We ran r²SCAN on a complex of a substitutional aluminum impurity at the lanthanum site and a substitutional hafnium impurity at the lanthanum site (Al(La)–Hf(La)) in hexagonal La₂O₃ (charge +1, C1 but nearly Cs symmetry, local vibrational mode: the 2nd highest of 5, mainly a stretch of O-Al) and found that its mode kinetic energy fraction on O at 1.78 Å from the defect's Al is 0.54, its proportion of the vibrational mode's kinetic energy localised on the aluminum of the defect is 0.38, its mode kinetic energy fraction on O at 1.81 Å from the defect's Al is 0.02 and its angle between the c axis and the displacement of the defect Al atom is 69 degrees.
When a substitutional sodium impurity at the gallium site (Na(Ga)) in gallium nitride (GaN) (charge +1, C3v symmetry, local vibrational mode: the 3rd highest of 3, mostly of atoms other than the defect's Na, in a phonon gap) is calculated with r²SCAN (remark: the ground state's spin is unsure), the mode kinetic energy fraction on N at 2.24 Å from the defect's Na is 0.72, the proportion of the vibrational mode's kinetic energy localised on the sodium of the defect is 0.05, the fraction of the mode's kinetic energy on an N atom 2.21 Å from the defect's Na (larger fraction of 2 such atoms) is 0.03 and the fractional contribution to the mode's kinetic energy from the smaller contributor of 2 nitrogen atoms 2.21 Å from the defect's sodium is 0.03.
We ran r²SCAN on a complex of a substitutional nitrogen impurity at the oxygen site and lithium at an interstitial site (N(O)–Liᵢ) in zinc oxide (ZnO) (charge 0, Cs symmetry, local vibrational mode: the 6th highest of 6, mostly of atoms other than the defect's N and Li, in a phonon gap) and found that its fraction of the mode's kinetic energy on an O atom 1.91 Å from the defect's Li (larger fraction of 2 such atoms) is 0.50, its fractional contribution to the mode's kinetic energy from the smaller contributor of 2 oxygen atoms 1.91 Å from the defect's lithium is 0.11, its mode KE fraction on one nearby O is 0.10, its kinetic energy fraction of the mode localized on a Zn neighbor at 2.41 Å from the defect Li is 0.03 and its kinetic energy fraction of the mode localized on a Zn neighbor at 2.42 Å from the defect Li is 0.02.
We ran r²SCAN on B on Ge's site next to Si on Ge's site in diamond-cubic Ge [Fd-3m] (at the measured lattice, charge -1, C3v symmetry, local vibrational mode: the 3rd highest of 4, 2-fold degenerate) and found that its proportion of the vibrational mode's kinetic energy localised on the silicon of the defect is 0.78, its kinetic energy fraction of the mode localised on the largest contributor of the 3 Ge neighbours at 2.45 Å from the defect Si is 0.06, its 2nd highest kinetic energy distribution (KED) fraction among the 3 germanium atoms 2.45 Å from the defect's silicon is 0.06 and its 3rd largest fractional contribution to the mode kinetic energy among the 3 Ge neighbors 2.45 Å away from the Si of the defect is 0.06.
We ran r²SCAN on a complex of a substitutional barium impurity at the hafnium site and a substitutional sulfur impurity at the oxygen site (Ba(Hf)–S(O)) in monoclinic HfO₂ (charge +4, at a 3-fold site of O, C1 symmetry, local vibrational mode: the 3rd highest of 3, mainly a stretch of O-S) (remark: may lie within the host's longitudinal optical band) and found that its mode kinetic energy fraction on O at 1.58 Å from the defect's S is 0.51 and its proportion of the vibrational mode's kinetic energy localised on the sulfur of the defect is 0.31.
We ran r²SCAN on a complex of a vacancy on the phosphorus sublattice and hydrogen at an interstitial site (V(P)–Hᵢ) in indium phosphide (InP) (charge 0, C2v symmetry, local vibrational mode: the 2nd highest of 3, a bend or wag of H across its bonds to In and In) (remark: the cell may be too small; may depend on the cell's size and k-points) and found that its proportion of the vibrational mode's kinetic energy localised on the hydrogen of the defect is 0.99 and its angle between ⟨100⟩ and the displacement of the defect H atom is 1 degrees.
When a complex of a substitutional niobium impurity at the tungsten site and a substitutional oxygen impurity at the selenium site (Nb(W)–O(Se)) in 2H-WSe₂ (2H polytype, at the measured lattice, charge -1, Cs symmetry, local vibrational mode: the 5th highest of 5, mostly of atoms other than the defect's O, in a phonon gap) is calculated with r²SCAN, the modal KE fraction (nearby Se, maximum of 3 values) is 0.14, the kinetic energy fraction of the mode localized on a Nb neighbor at 2.11 Å from the defect O is 0.14, the higher of the kinetic energy distribution (KED) fractions for the 2 tungsten atoms 2.06 Å from the defect's oxygen is 0.14, the lesser of the fractional contributions to the mode kinetic energy from the 2 W neighbours 2.06 Å away from the O of the defect is 0.13, the modal KE fraction (nearby Se, 2nd highest value of 3) is 0.09 and the mode kinetic energy fraction on the 3rd-largest contributor of 3 nearby Se atoms is 0.09.
We ran r²SCAN on hydrogen at an interstitial site (Hᵢ) in zircon-type ZrSiO₄ (charge -1, C2h symmetry, local vibrational mode: the highest of 2) and found that its proportion of the vibrational mode's kinetic energy localised on the hydrogen of the defect is 0.97 and its angle between the c axis and the displacement of the defect H atom is 60 degrees.
We ran r²SCAN on a complex of a vacancy on the selenium sublattice and hydrogen at an interstitial site (V(Se)–Hᵢ) in zinc selenide (ZnSe) (charge -1, C2v symmetry, local vibrational mode: the 2nd highest of 3, a bend or wag of H across its bonds to Zn and Zn) (remark: the cell may be too small) and found that its proportion of the vibrational mode's kinetic energy localised on the hydrogen of the defect is 0.99 and its angle between ⟨100⟩ and the displacement of the defect H atom is 0 degrees.
When a complex of a substitutional carbon impurity at the oxygen site and a substitutional lanthanum impurity at the zirconium site (C(O)–La(Zr)) in monoclinic ZrO₂ [P2₁/c] (charge +3, at a 3-fold site of O, C1 symmetry, local vibrational mode: the 2nd highest of 3, an asymmetric O-C-O stretch) is calculated with r²SCAN (remark: the structure may be metastable in r2SCAN), the proportion of the vibrational mode's kinetic energy localised on the carbon of the defect is 0.65, the fraction of the mode's kinetic energy on an O atom 1.31 Å from the defect's C (larger fraction of 2 such atoms) is 0.18 and the fractional contribution to the mode's kinetic energy from the smaller contributor of 2 oxygen atoms 1.31 Å from the defect's carbon is 0.16.
When a complex of an oxygen self-interstitial and an oxygen self-interstitial (Oᵢ–Oᵢ) in cubic Y₂O₃ [Ia-3] (charge -2, C1 symmetry, local vibrational mode: the 3rd highest of 4) is calculated with r²SCAN (remark: may lie within the host's longitudinal optical band), the mode kinetic energy fraction on O at 2.65 Å from the defect's O is 0.21, the fractional contribution to the mode kinetic energy from the defect's oxygen closest to yttrium is 0.15, the mode kinetic energy fraction on O at 2.66 Å from the defect's O is 0.09, the mode kinetic energy fraction on O at 2.63 Å from the defect's O is 0.06, the mode kinetic energy fraction on O at 2.59 Å from the defect's O is 0.06 and the mode kinetic energy fraction on O at 2.69 Å from the defect's O is 0.04.
We ran r²SCAN on a complex of a substitutional silicon impurity at the aluminum site and a substitutional tellurium impurity at the arsenic site (Si(Al)–Te(As)) in aluminum arsenide (AlAs) (charge 0, C3v symmetry, local vibrational mode: the 2nd highest of 3, mostly of atoms other than the defect's Si, 2-fold degenerate, in a phonon gap) and found that its proportion of the vibrational mode's kinetic energy localised on the silicon of the defect is 0.04.